Calculated properties

## Ga2SeS (P63mc)
r2SCAN+D3(BJ) results
volume: 23 A^3/atom

## LaSi2Zn3 (P6/mmm)
PET-OMat-S (machine-learned potential) results
volume: 19 A^3/atom